Simulation summary

HSE06+D3(BJ) gives an isolated sheet of trigonal Sn2Se3 (P-3m1, no. 164) (2-layer-thick film) a work function of 5.01 eV. r2SCAN predicts that Sn substituting for Al in purple plague (AuAl2) (Fm-3m) (1 in 16) has a density of states within about 0.4 eV of the Fermi level of 0.267 states/eV per atom. r2SCAN gives a neutral O interstitial in HfZr3Sb2As2 (P3m1) (32-atom cell) a largest shift of a host atom of 0.709 Å. MACE-MPA-0+D3(BJ) (machine-learned potential) gives neutral interstitial O in rhombohedral Cd3Zn4Se7 (R3, no. 146) (28-site supercell, all Δμ = 0 relative to the elemental phases) a formation energy of -0.10 eV. rev-vdW-DF2 predicts that rhombohedral SnZnSSe (R3m, no. 160) has a hole mass (harmonic mean over directions) of 0.421 m_e. PBEsol predicts that a neutral vacancy on the O sublattice (3-fold site) in triclinic H8CdCuO4Cl4 (P-1, no. 2) (36 atoms/cell) has a mean outward shift of the defect site's first shell of neighbours of -0.649 Å and a largest shift of a host atom of 0.910 Å. LDA predicts that an isolated sheet of 12H-CdI2 (P-3m1, no. 164) (3-layer-thick film) has a calculated band gap of 2.18 eV. When bulk CdI2 (phase not stated) is measured, the band gap is 3.5 eV. MACE-MPA-0 (machine-learned potential) predicts that a Ge substitutional on As (site 2 of 2) in monoclinic In7P2As2Sb3 (Cm, no. 8) (substituted fraction x = 1/6) has a substitution energy of 0.74 eV.